DFT results

ωB97X-D3(BJ) predicts that gaseous Zn(SH)⁻ (singlet, anion of: (sulfanyl)zinc) has a zero-point energy of 0.206 eV.
ωB97M-V//r²SCAN+rVV10 predicts that (dimethylamino)trimethylsilane adsorbed on bare amorphous Al2O3 (1.11 nm² cell) (remark: not checked against measurements; one patch of a glass that a learned potential made) has a molecular adsorption energy (negative if bound) of -1.99 eV.
r²SCAN+rVV10 with HSE06 band edges gives a Ga_As center in monoclinic arsenic triselenide (4e site, 3-fold Se coordination, ⟨d⟩ = 2.42 Å) (remark: a further charge may be stable; a charge may not be stable; a lower state may be missing) a lowest stable charge of -2 e.
B2GP-PLYP-D3(BJ)//ωB97X-D3(BJ) gives the gas-phase dissociative ionization e⁻ + SnMe3(NHtBu) → SnMe3 + NHtBu⁺ (rearranged) + 2 e⁻ (remark: not checked against measurements) a thermochemical threshold energy at 0 K of 8.01 eV.
r²SCAN + Landauer transport predicts that the Σ55 (9-52)[11-2] symmetric tilt grain boundary in fcc Ir (remark: this method missed its lab check; may not be converged) has a specific resistance of 0.618 fΩ m², a mean electron reflection probability of 55.6 % and a Landauer conductance per area of 0.8999 ×10¹⁵ S/m².
r²SCAN+rVV10 gives the reaction O-H* + HfCp2Me2 → O-Hf(C5H5)Me2* + CpH (HfCp2Me2 = bis(cyclopentadienyl)dimethylhafnium) at a full inhibitor layer of acetylacetone (enol) (bound by Hacac + OH* → C5H7O2* + H2O; 3.3 per nm²) on amorphous HfO2 surface with an OH density of 6.7 nm⁻² (in-plane cell area 1.19 nm²) (remark: not checked against measurements; from a constrained structure, not a true saddle; one patch of a glass that a learned potential made) a transition-state energy (relative to the separated reactants) of 3.54 eV, an activation barrier (from the adsorbed state) of 4.18 eV and a shift of the transition-state energy by the inhibitor (inhibited less uninhibited surface, each at its best site) of 3.57 eV.
r²SCAN+rVV10//rev-vdW-DF2 predicts that the reaction AlH(Me-amd)* → Al(Me-amd)* + H* on Al-terminated RuAl(100) (Me-amd: N,N'-dimethylacetamidinate) (remark: the same calculation in rev-vdW-DF2 missed its lab check) has an activation barrier from the adsorbed reactant of 1.05 eV.
ωB97M(2)//PBE0-D3(BJ) predicts that the gas-phase reaction Si(CH3)3(OCH(CH2N(CH3)2)(CH3)) → Si(CH3)3(OCHCH3) + CH3N(CH2)CH3 (remark: not checked against measurements) has a reaction enthalpy at 298 K of 329.1 kJ/mol.
transition-state theory on HSE06-D3(BJ)//r²SCAN+rVV10 gives the reaction O-[C6H11]* + Ru(EtCp)2 → O-Ru(EtCp)* + [C6H11]EtCp (Ru(EtCp)2 = bis(ethylcyclopentadienyl)ruthenium) at a full inhibitor layer of 3-hexyne (bound by hexyne + H* → C6H11*; 2.7 per nm²), less one molecule per cell, on amorphous TiO2 surface with an OH density of 4.1 nm⁻² (1.46 nm² supercell, gas pressure 10 Pa) (remark: not checked against measurements; an unconfirmed saddle; one patch of a glass that a learned potential made; with estimated vibrations) a log10 of the net rate per site in s⁻¹, ignoring competing reactions (150 °C) of -21.0, a log10 of the net rate per site in s⁻¹, ignoring competing reactions (250 °C) of -17.1 and a log10 of the net rate per site in s⁻¹, ignoring competing reactions (350 °C) of -14.5.
r²SCAN predicts that cobalt impurity at the CSL Σ9 (114)[1-10] symmetric tilt boundary in fcc rhodium (1 solute atom per 1.23 nm²) (remark: not checked against measurements; the host has moments that may be an artifact; the fracture surfaces are metastable) has a free-surface segregation energy from a substitutional site in bulk Rh (negative if bound) (solute left where the cleavage finds it) of -0.19 eV.
r²SCAN predicts that the Ge_Si-P_Si associate in β-silicon nitride (charge -1, atom: Ge with 4 N at 1.82 to 1.86 Å, part of the defect) has a Bader charge of Ge (ground state) of 2.19 e.
r²SCAN-D4//ωB97X-D3(BJ) predicts that the gas-phase dissociative electron attachment e⁻ + AsO2H → AsO2 + H⁻ (remark: not checked against measurements) has a thermochemical threshold energy at 0 K of 1.61 eV.